Crystal & Symmetry & Case & Method & Remark & Result \\
\hline
(001) Nb$_6$Mo$_5$Cu surface & Immm & 6.7 Å film & r²SCAN+SOC & - & work function Φ 4.86 eV \\
Na$_2$MnSiO$_4$ & Pc & Sr$_{\mathrm{Na}}$ (site 1 of 2), 1 in 8 & N12 & doubtful: the moment doesn't fit the electron count, so bands are partly filled on this k-mesh & net spin magnetic moment per cell 19.22 μ_B; largest on-site spin moment 4.268 μ_B \\
(001) Ru$_2$CoAl$_2$ surface & I4/mmm & 7.0 Å film & DFT (LDA) & - & net magnetization 0.48 Bohr magnetons per atom \\
Ta$_2$WMoS$_8$ & Imm2 & P$_{\mathrm{S}}$ (site 3 of 4), 1 in 16 & DFT-r2SCAN & doubtful: it includes the strain energy of another functional's geometry & substitution energy E$_{sub}$ 2.16 eV \\
Lu$_2$Au$_2$In & P4/mbm & Cu$_{\mathrm{Au}}$, 1 in 12 & DFT-r2SCAN & - & substitution energy E$_{sub}$ 1.14 eV \\
BaYPt$_2$P$_2$ & P$\bar{3}$m1 & - & DFT-PBEsol & - & density of electronic states g(E) within roughly 0.4 eV on either side of the Fermi level 0.352 states/eV per atom \\
Mg$_3$BN$_3$ & P4/mmm & Mn$_{\mathrm{B}}$, 1 in 8 & TASK & - & net spin magnetic moment per cell 2.007 μ_B; largest on-site spin moment 3.222 μ_B \\
(110) Y$_2$RuCo surface & Fm$\bar{3}$m & 7.1 Å film & PBEsol+SOC & - & density of electronic states g(E) within roughly 0.2 eV on either side of the Fermi level 1.301 states/eV per atom; largest on-site spin moment 0.855 μ_B; magnitude of the largest atomic orbital magnetic moment 0.102 μ_B \\
(101) NiGe$_4$ surface & P4/nbm & 5.7 Å film & DFT-HSE06 & - & density of electronic states g(E) within roughly 0.2 eV on either side of the Fermi level 0.285 states/eV per atom \\
(110) CoNi$_2$Zn surface & P4/mmm & 5.3 Å film & DFT-PBEsol & - & γ$_{surf}$ 2.29 J m-2 \\
(0001) CuSe$_2$ surface & P6$_3$/mmc & 9.7 Å film & DFT-r2SCAN & - & γ$_{surf}$ 0.66 J m-2 \\
(110) Fe$_3$Co$_2$Ni$_3$ surface & P4mm & 8.6 Å film & DFT-r2SCAN & - & work function Φ 4.46 eV \\